Calculated properties

Formula; Space group; System; Functional; Remark; Formation enthalpy [eV]
Pt4SSe4Te3; Cm; neutral Se vacancy (site 4 of 4), 24-atom cell, from the pure elements; rVV10; doubtful: it relaxed to a cell whose proportions differ from the given one's by over 8%; 1.6
NbVB; I4/mmm; neutral Nb vacancy, 30-atom cell, from the pure elements; r2SCAN; -; 6.0
BiAuCa; Cmc2_1; neutral V_Au, 24-atom supercell, elemental reference states; PBEsol; -; 0.5
Sn2AuPd9; P4/mmm; neutral Sn_Pd (site 1 of 4), 24-atom supercell, elemental reference states; rev-vdW-DF2; doubtful: it includes the strain energy of another functional's geometry; -0.9
AlInPSb; Pmm2; neutral V_In (site 1 of 3), 24-atom supercell, elemental reference states; MACE-MPA-0 (machine-learned potential); -; 0.7
sodalite-type Al6Cd4O12Te; -; neutral Cd_i, 46-atom supercell, elemental reference states; PBEsol; -; 2.0
Al6NiCo3Ru2; Pmmm; neutral Ni_Ru, 24-atom supercell, elemental reference states; MS-PBEl; doubtful: it includes the strain energy of another functional's geometry; 0.1
VMn2Zn; P4/mmm; neutral V-on-Zn antisite, 32-atom cell, from the pure elements; PBEsol; doubtful; -0.5
GaF3; Cmcm; neutral V_F (site 2 of 4), supercell of 24 atoms, under gallium-rich conditions; r2SCAN+D4; -; 2.1
Co7Ti4Ge6; Im-3m; neutral V_Co (4-fold site), 34-atom supercell, elemental reference states; MS1; doubtful: it includes the strain energy of another functional's geometry; 1.7
Ca2BiO4; Fd-3m; neutral O vacancy, 56-atom cell, from the pure elements; r2SCAN; -; 1.2
Bi4As2S3; P-3m1; neutral As_Bi (3-fold site), 36-atom supercell, elemental reference states; HSE06+D3(BJ); doubtful: it includes the strain energy of another functional's geometry; 0.8
Al5Ir; I4/mcm; neutral Al_i, supercell of 24 atoms, under iridium-rich conditions; r2SCAN+SOC; -; 2.0
Sn2PbBaO6; Pmm2; neutral Ba_Pb, 40-atom supercell, elemental reference states; WC; doubtful: it includes the strain energy of another functional's geometry; -4.6
Sn5Cu6Au; P-6m2; neutral V_Cu (site 3 of 3), 36-atom supercell, elemental reference states; HSE06; doubtful: it includes the strain energy of another functional's geometry; 0.1
Sr2IrN2; I4/mmm; neutral N vacancy, 25-atom cell, from the pure elements; HSE06; doubtful: it includes the strain energy of another functional's geometry; 2.4